At the r²SCAN level, tetragonal RhCu5 (space group P4/mmm) shows a formation energy of 0.04 eV per atom. According to HLE16, rhombohedral Rb3YI6 (space group R-3) (remark: doubtful) has a mean electron effective mass of 8.22 electron masses.